Simulation summary

post-reactive complex in the gas-phase reaction of PtF6 with N2H4 to give Pt(NH2NH)F5 and HF, multiplicity = 3 | ωB97M-V//ωB97X-D3(BJ) (remark: not checked against measurements; strong spin-orbit coupling is left out) | H − H(separated reactants) at 298 K: -391.3 kJ mol⁻¹
reactant complex of the gas-phase ligand exchange Hf(N(CH3)2)4 + Al(CH3)3 → Hf(N(CH3)2)3(CH3) + Al(N(CH3)2)(CH3)2, 2S+1 = 1 | r²SCAN-D4//ωB97X-D3(BJ) (remark: not checked against measurements) | H − H(separated reactants) at 298 K: -116.6 kJ mol⁻¹
entrance-channel complex for gas-phase formation of In(GeH2Cl)Cl2 from InCl3 and GeH2 by insertion, 2S+1 = 1 | r²SCAN-D4//ωB97X-D3(BJ) (remark: not checked against measurements) | H − H(separated reactants) at 298 K: -134.7 kJ mol⁻¹
intermediate species in the vapor-phase ligand exchange of RhF6 with SiH2I2 producing RhF5I and SiH2FI, quartet state, no reacting bonds besides the old Rh-F and the new Si-F | r²SCAN-D4//ωB97X-D3(BJ) (remark: not checked against measurements) | H − H(separated reactants) at 298 K: -161.9 kJ mol⁻¹
reactant complex of the gas-phase protolysis NbH3Cp2 + HCl → NbH2Cp2Cl + H2, 2S+1 = 1 | PW6B95-D3(BJ)//ωB97X-D3(BJ) (remark: not checked against measurements) | H − H(separated reactants) at 298 K: -29.1 kJ mol⁻¹
an intermediate of the gas-phase ligand exchange TaH2Br3 + AlH3 → TaH3Br2 + AlH2Br, singlet, with both the old and the new bonds | r²SCAN-D4//ωB97X-D3(BJ) (remark: not checked against measurements) | H − H(separated reactants) at 298 K: -129.3 kJ mol⁻¹
the reactant complex of the gas-phase ligand exchange RuHF4 + BH3 → RuH2F3 + BH2F, quartet | PW6B95-D3(BJ)//ωB97X-D3(BJ) (remark: not checked against measurements) | H − H(separated reactants) at 298 K: -49.5 kJ mol⁻¹
product complex of the gas-phase ligand exchange Ir(EtCp)(CO)2 + Al(CH3)3 → Ir(CH3)(CO)2 + Al(EtCp)(CH3)2, 2S+1 = 1 | ωB97M-V//ωB97X-D3(BJ) (remark: not checked against measurements) | H − H(separated reactants) at 298 K: -3.8 kJ mol⁻¹
pre-reactive complex in the gas-phase reaction of ZrCl4 with (CH3)3CNH2 forming Zr((CH3)3CNH)Cl3 and HCl, 2S+1 = 1 | ωB97M-V//ωB97X-D3(BJ) (remark: not checked against measurements) | H − H(separated reactants) at 298 K: -97.8 kJ mol⁻¹
intermediate of the gas-phase ligand exchange Ir(Me-amd)(CO)2 + AlCl3 → IrCl(CO)2 + Al(Me-amd)Cl2, singlet, with both the old and the new bonds; Me-amd: N,N'-dimethylacetamidinate | PW6B95-D3(BJ)//ωB97X-D3(BJ) (remark: not checked against measurements) | H − H(separated reactants) at 298 K: -163.9 kJ mol⁻¹
reactant complex of the gas-phase oxidative addition Rh(Me-amd)(CO)2 + Cl2 → Rh(Me-amd)Cl2(CO)2, singlet; Me-amd: N,N'-dimethylacetamidinate | PW6B95-D3(BJ)//ωB97X-D3(BJ) (remark: not checked against measurements) | H − H(separated reactants) at 298 K: -35.5 kJ mol⁻¹
gas-phase Sb(N(CH3)2)3···H reactant complex of the abstraction giving Sb(CH3NCH2)(N(CH3)2)2 + H2, S = 1/2 | PW6B95-D3(BJ)//ωB97X-D3(BJ) (remark: not checked against measurements) | H − H(separated reactants) at 298 K: -44.8 kJ mol⁻¹
reactant complex of the gas-phase abstraction Ti(N(CH3)2)2Cl2 + H → Ti(CH3NCH2)(N(CH3)2)Cl2 + H2, S = 1/2 | ωB97M-V//ωB97X-D3(BJ) (remark: not checked against measurements) | H − H(separated reactants) at 298 K: 1.0 kJ mol⁻¹